DFT results

monoclinic hafnium dioxide, osmium substitutional on hafnium (OsHf), charge -3, spin 1/2, about C1 symmetry, nucleus: Hf with 7 O at 2.05 to 2.21 Å, 3.52 Å from the atom with the most spin, mean of 2 alike by HSE06 (remark: hardly checked against measurements for such a metal; this charge is never the stable one; the isotropic part lacks core polarization) → ¹⁷⁷Hf isotropic hyperfine parameter a_iso 9.14 MHz, ¹⁷⁷Hf anisotropic hyperfine parameter b (A∥ = a + 2b) 0.60 MHz